Calculated properties

According to r²SCAN, Ta3Ti3N4 (P4mm) has a ΔH_f of -1.23 eV/atom. At the SevenNet-0 (machine-learned potential) level, Ta3Hg (Pm-3n) shows a ΔH_f of 0.14 eV/atom. At the PET-OMat-S (machine-learned potential) level, TiIr (Cmcm) shows a ΔH_f of -0.87 eV/atom. According to GAM, CuSbS (Pmn21) has a ΔH_f of 0.09 eV/atom. At the PET-OMat-S (machine-learned potential) level, Ta3HfW2 (P4/mmm) shows a ΔH_f of -0.01 eV/atom. According to MS0, GaBiTe2 (R-3m) has a ΔH_f of -0.16 eV/atom. At the PBEsol level, Ca3GaAsO3 (P63/mmc) shows a ΔH_f of -1.94 eV/atom. At the MACE-MPA-0 (machine-learned potential) level, BaLiSn (P63/mmc) shows a ΔH_f of -0.46 eV/atom. At the r2SCAN+rVV10+SOC level, Pb5ZnS3Se3 (R3) shows a ΔH_f of -0.42 eV/atom. According to PBEsol, LaAg3Zn (Cm) has a ΔH_f of -0.21 eV/atom. At the HSE06 level, CsAlTe2 (C2/c) shows a ΔH_f of -0.99 eV/atom. According to LDA, MgGeZn3O5 (Imm2) has a ΔH_f of -1.71 eV/atom. At the PBEsol level, Ca3Pb6BiSb2 (C2/m) shows a ΔH_f of -0.41 eV/atom. According to MACE-MPA-0 (machine-learned potential), Na2MgSiS4 (I-42m) has a ΔH_f of -1.09 eV/atom. According to MACE-MPA-0 (machine-learned potential), Rh4CuAl5 (P-6m2) has a ΔH_f of -0.67 eV/atom. According to PBEsol, Co2ZnSi2 (P4/mbm) has a ΔH_f of -0.38 eV/atom. According to BLYP, Al4Pt2GaGe (P-6m2) (remark: doubtful: it includes the strain energy of another functional's geometry) has a ΔH_f of -0.31 eV/atom. At the HSE06 level, YIn2AlN4 (Pmm2) shows a ΔH_f of -0.65 eV/atom. According to vdW-DF, TaAgCu2 (Fm-3m) has a ΔH_f of 0.27 eV/atom. At the PBEsol level, BaSrCu2Sb2 (Imm2) shows a ΔH_f of -0.70 eV/atom. According to LDA, MgHgTe2 (Cm) has a ΔH_f of -0.46 eV/atom. At the PBEsol level, ScNb2Mg (P4/mmm) shows a ΔH_f of 0.22 eV/atom. At the r²SCAN level, Pt2IBr3 (P1) shows a ΔH_f of -0.41 eV/atom. According to RPA@r2SCAN, Ta2MoWN4 (Amm2) has a ΔH_f of -0.73 eV/atom. According to r2SCAN+D3(BJ)+SOC, ZrMo2VSi4 (Pmm2) (remark: doubtful: it includes the strain energy of another functional's geometry) has a ΔH_f of -0.27 eV/atom. According to r²SCAN, InGa2Al (R-3m) has a ΔH_f of 0.14 eV/atom. According to MACE-MPA-0 (machine-learned potential), CuAu-ordered InGaP2 (P-4m2) has a ΔH_f of -0.31 eV/atom. At the r2SCAN+D3(BJ) level, Ti3S4Se2 (P3m1) shows a ΔH_f of -1.50 eV/atom. At the BEEF-vdW level, Zr2TiSnS6Se2 (Cm) shows a ΔH_f of -1.19 eV/atom. According to r²SCAN, LiHfPdGa (F-43m) has a ΔH_f of -0.64 eV/atom. According to r2SCAN-L, YSc2Pd3 (P4/mmm) (remark: doubtful: it includes the strain energy of another functional's geometry) has a ΔH_f of -0.84 eV/atom. According to SCAN+rVV10, TiCu5 (F-43m) has a ΔH_f of -0.04 eV/atom.